Simulation summary

When AlVO2(OH)2 (C2/m, no. 12) (temperature: 300, mass of: Al, mass: 52.0) is calculated with Boltzmann equation in r²SCAN+rVV10, with Al's mass set to 52 (remark: without scattering by spins), the b-axis lattice thermal conductivity at 300 K (BTE, r2SCAN) with the atomic mass of one element changed is 56.65 W/mK and the lattice thermal conductivity along the c axis at 300 K (BTE, r2SCAN, one element's mass modified) is 55.83 W/mK.
We ran Boltzmann equation in r²SCAN+rVV10, with Ca's mass set to 173 on Ca2Pr3As4Br (R-3m, no. 166) (temperature: 300, mass of: Ca, mass: 173.0) (remark: without scattering by electrons) and found that its b-axis lattice thermal conductivity at 300 K (BTE, r2SCAN) with the atomic mass of one element changed is 3.87 W/mK and its lattice thermal conductivity along the c axis at 300 K (BTE, r2SCAN, one element's mass modified) is 1.13 W/mK.